Computed values

According to r2SCAN+rVV10//rev-vdW-DF2, the reaction CH3CHO* + O* → CH2CHO* + OH* on the Ru(0001) surface (remark: not checked against measurements) has a reaction energy E_rxn, non-interacting separate adsorbates of 0.18 eV.

At the optB88-vdW//rev-vdW-DF2 level, MoBr* + H* → Mo* + HBr* on Mo(110) (remark: this method puts whole depositions too far uphill) shows a reaction energy E_rxn, non-interacting separate adsorbates of 2.27 eV.